* Lu<sub>2</sub>WO<sub>6</sub>(100) [P2/c] covered by VRh<sub>3</sub>(110) [Pm-3m], coincidence cell 2: r2SCAN+rVV10 with HSE06 band edges (remark: this method failed a lab check: a barrier's change between two metals on one substrate) E<sub>c</sub> − E<sub>F</sub> at the interface 0.699 eV, E<sub>F</sub> − E<sub>v</sub> at the interface 4.04 eV
* ZrCuGeSi (P4/nmm): r2SCAN volume 16.0 Å^3/atom
* ZnTe(100) [F-43m]/Sr<sub>3</sub>Ti<sub>2</sub>O<sub>7</sub>(001) [I4/mmm] interface: r2SCAN+rVV10 with HSE06 band edges valence band offset E<sub>v</sub>(ZnTe) − E<sub>v</sub>(Sr<sub>3</sub>Ti<sub>2</sub>O<sub>7</sub>) 2.20 eV, conduction band offset E<sub>c</sub>(ZnTe) − E<sub>c</sub>(Sr<sub>3</sub>Ti<sub>2</sub>O<sub>7</sub>) 0.778 eV
* Al(100) [Fm-3m]/RuTe<sub>2</sub>(100) [Pa-3] stack: r2SCAN+rVV10 (remark: this method failed a lab check: work of separation) work of separation 1.26 J m⁻²
* LaRh(010) [Cmcm]/RuAl(110) [Pm-3m] stack: r2SCAN+rVV10 work of separation 2.85 J m⁻², minimum interfacial distance 2.43 angstrom, ΔΦ (LaRh relative to RuAl) -1.86 eV
* AlLa on amorphous Al2O3: r2SCAN with HSE06 band edges (remark: a learned potential made the glass; doubtful) E<sub>F</sub> − E<sub>v</sub> at the interface 4.88 eV
* GdSi on Si(001), with segregated Te: r2SCAN with HSE06 band edges (remark: this method failed a lab check: a barrier's change on adding atoms; 4f levels left out) E<sub>c</sub> − E<sub>F</sub> at the interface 0.344 eV, E<sub>F</sub> − E<sub>v</sub> at the interface 0.775 eV
* MoSi<sub>2</sub>/ZnSe(110) interface: r2SCAN with HSE06 band edges (remark: this method failed a lab check: a barrier's change between two contacts on one III–V crystal; this method failed a lab check: a barrier's change between two nitrides or other such compounds on Si or Ge) E<sub>c</sub> − E<sub>F</sub> at the interface 0.976 eV, E<sub>F</sub> − E<sub>v</sub> at the interface 1.32 eV
* TaB<sub>2</sub>(10-11) [P6/mmm]/NbFeSb(110) [F-43m] stack: r2SCAN+rVV10 minimum interfacial distance 2.18 angstrom, interface dipole potential step ΔV 0.640 eV
* CuAu<sub>3</sub>(111) [Pm-3m]/Au(100) [Fm-3m] stack, coincidence cell 4: r2SCAN+rVV10 work of separation 2.41 J m⁻², minimum interfacial distance 2.54 angstrom, ΔΦ (CuAu<sub>3</sub> relative to Au) -0.0154 eV
* SrZrO<sub>3</sub>(100) [Pm-3m]/Si(110) [Fd-3m] stack, coincidence cell 2: r2SCAN+rVV10 work of separation 1.19 J m⁻², minimum interfacial distance 1.72 angstrom, interface dipole potential step ΔV -4.21 eV
* NiSb(10-10) [P6<sub>3</sub>/mmc]/C(100) [Fd-3m] stack: r2SCAN+rVV10 minimum interfacial distance 2.09 angstrom, interface dipole potential step ΔV -0.857 eV
* Mg(10-10) [P6<sub>3</sub>/mmc]/TaN(100) [Fm-3m] stack: r2SCAN+rVV10 work of separation 1.55 J m⁻², minimum interfacial distance 2.16 angstrom, ΔΦ (Mg relative to TaN) 0.533 eV
* ZnTe(100) [F-43m]/MnO(100) [Fm-3m] interface: r2SCAN+rVV10 with HSE06 band edges valence band offset E<sub>v</sub>(ZnTe) − E<sub>v</sub>(MnO) 0.895 eV, conduction band offset E<sub>c</sub>(ZnTe) − E<sub>c</sub>(MnO) -0.0808 eV
* LaYO<sub>3</sub>(100) [Pnma]/Al<sub>2</sub>O<sub>3</sub>(100) [C2/m] interface: r2SCAN+rVV10 with HSE06 band edges valence band offset E<sub>v</sub>(LaYO<sub>3</sub>) − E<sub>v</sub>(Al<sub>2</sub>O<sub>3</sub>) 0.465 eV, conduction band offset E<sub>c</sub>(LaYO<sub>3</sub>) − E<sub>c</sub>(Al<sub>2</sub>O<sub>3</sub>) 0.183 eV
* AlGaN<sub>2</sub>(010) [Pmc2<sub>1</sub>] [wurtzite (10-10)] covered by NbSe<sub>2</sub>(0001) [P6<sub>3</sub>/mmc]: r2SCAN+rVV10 with HSE06 band edges (remark: this method failed a lab check: a barrier's change between two metals on one substrate) E<sub>c</sub> − E<sub>F</sub> at the interface 2.58 eV, E<sub>F</sub> − E<sub>v</sub> at the interface 1.81 eV
* SnS<sub>2</sub>/HfS<sub>2</sub> bilayer: r2SCAN+rVV10 E<sub>bind</sub> 13.0 meV Å⁻², separation between the two sheets 3.36 angstrom, potential step due to the interface dipole -0.0384 eV
* CdS(10-10) [P6<sub>3</sub>mc]/RbTmS<sub>2</sub>(10-14) [R-3m] interface, coincidence cell 4: r2SCAN+rVV10 with HSE06 band edges (remark: 4f levels left out) valence band offset E<sub>v</sub>(CdS) − E<sub>v</sub>(RbTmS<sub>2</sub>) -0.342 eV, conduction band offset E<sub>c</sub>(CdS) − E<sub>c</sub>(RbTmS<sub>2</sub>) -1.33 eV
* Pb<sub>2</sub>OClF(001) [Cmme]/BaMg<sub>2</sub>P<sub>2</sub>(10-11) [P-3m1] stack: r2SCAN+rVV10 work of separation 0.648 J m⁻², minimum interfacial distance 1.91 angstrom, interface dipole potential step ΔV 0.525 eV
* LaCd(110) [Pm-3m]/LiZnN(110) [F-43m] stack: r2SCAN+rVV10 (remark: this method failed a lab check: work of separation) work of separation 1.67 J m⁻²
* LaOBr/BiBrTe bilayer: HSE06 with r2SCAN's spin-orbit shift calculated energy gap of BiBrTe 1.41 eV, calculated energy gap of LaOBr 5.54 eV
* HfO<sub>2</sub>(011) [Pbca]/SiO<sub>2</sub>(10-10) [P3<sub>2</sub>21] interface, coincidence cell 2: r2SCAN+rVV10 with HSE06 band edges valence band offset E<sub>v</sub>(HfO<sub>2</sub>) − E<sub>v</sub>(SiO<sub>2</sub>) 0.462 eV, conduction band offset E<sub>c</sub>(HfO<sub>2</sub>) − E<sub>c</sub>(SiO<sub>2</sub>) -1.39 eV
* Si(100) [Fd-3m]/ZnGeN<sub>2</sub>(010) [Pna2<sub>1</sub>] interface: r2SCAN+rVV10 with HSE06 band edges valence band offset E<sub>v</sub>(Si) − E<sub>v</sub>(ZnGeN<sub>2</sub>) 2.27 eV, conduction band offset E<sub>c</sub>(Si) − E<sub>c</sub>(ZnGeN<sub>2</sub>) 0.122 eV
* junction between Ge and Al<sub>x</sub>Ga<sub>1−x</sub>As (x = 0.5625), (110) orientation, at the in-plane lattice constant of Ge: HSE06 with spin–orbit coupling valence band offset E<sub>v</sub>(Ge) − E<sub>v</sub>(Al<sub>0.5625</sub>Ga<sub>0.4375</sub>As) 0.949 eV, calculated energy gap of Ge 0.716 eV, calculated energy gap of Al<sub>0.5625</sub>Ga<sub>0.4375</sub>As 1.94 eV
* LaOF(100) [P4/nmm]/Ga<sub>2</sub>O<sub>3</sub>(100) [C2/m] stack: r2SCAN+rVV10 work of separation 1.03 J m⁻², minimum interfacial distance 1.91 angstrom, interface dipole potential step ΔV -1.77 eV
* LuIr<sub>2</sub>(100) [Fd-3m]/Ta(100) [Im-3m] stack: r2SCAN+rVV10 work of separation 5.54 J m⁻², minimum interfacial distance 2.56 angstrom, ΔΦ (LuIr<sub>2</sub> relative to Ta) 0.997 eV
* Al0.4375Ga0.5625As0.6875P0.3125/GaAs0.8125P0.1875 on AlAs0.125P0.875(001): HSE06 with spin–orbit coupling conduction band offset E<sub>c</sub>(GaAs<sub>0.8125</sub>P<sub>0.1875</sub>) − E<sub>c</sub>(Al<sub>0.4375</sub>Ga<sub>0.5625</sub>As<sub>0.6875</sub>P<sub>0.3125</sub>) 0.181 eV, valence band offset E<sub>v</sub>(Al<sub>0.4375</sub>Ga<sub>0.5625</sub>As<sub>0.6875</sub>P<sub>0.3125</sub>) − E<sub>v</sub>(GaAs<sub>0.8125</sub>P<sub>0.1875</sub>) -0.333 eV, calculated energy gap of Al<sub>0.4375</sub>Ga<sub>0.5625</sub>As<sub>0.6875</sub>P<sub>0.3125</sub> 1.81 eV, calculated energy gap of GaAs<sub>0.8125</sub>P<sub>0.1875</sub> 1.66 eV
* P42/mnm ZnSb2O6(101) on P3221 SiO2(10-10): r2SCAN+rVV10 minimum interfacial distance 1.61 angstrom
* BAs(100) [F-43m]/CaBr<sub>2</sub>(100) [Pnnm] stack: r2SCAN+rVV10 work of separation 0.855 J m⁻², minimum interfacial distance 2.09 angstrom, interface dipole potential step ΔV -0.284 eV
* P63/mmc Nd(0001) on R-3m RbErO2(0001): r2SCAN+rVV10 minimum interfacial distance 4.32 angstrom, interface dipole potential step ΔV 1.77 eV
* Bi<sub>2</sub>MoO<sub>6</sub>(100) [Pca2<sub>1</sub>]/Y<sub>2</sub>MoO<sub>6</sub>(010) [C2/c] interface: r2SCAN+rVV10 with HSE06 band edges valence band offset E<sub>v</sub>(Bi<sub>2</sub>MoO<sub>6</sub>) − E<sub>v</sub>(Y<sub>2</sub>MoO<sub>6</sub>) -0.154 eV, conduction band offset E<sub>c</sub>(Bi<sub>2</sub>MoO<sub>6</sub>) − E<sub>c</sub>(Y<sub>2</sub>MoO<sub>6</sub>) -0.440 eV
* CrO<sub>2</sub>(101) [P4<sub>2</sub>/mnm]/Ti<sub>5</sub>Se<sub>4</sub>(110) [I4/m] stack: r2SCAN+rVV10 work of separation 2.70 J m⁻², minimum interfacial distance 1.76 angstrom, ΔΦ (CrO<sub>2</sub> relative to Ti<sub>5</sub>Se<sub>4</sub>) 2.39 eV